First-principles data

Calculations on ZnSe(110) (F-43m) deposited on AlAs(110) (F-43m) with r2SCAN+rVV10 yield a work of separation per unit interface area of 1.53 J/m2, a shortest interatomic distance across the interface of 2.40 angstrom and an interfacial dipole step Δ_dip of -0.11 eV.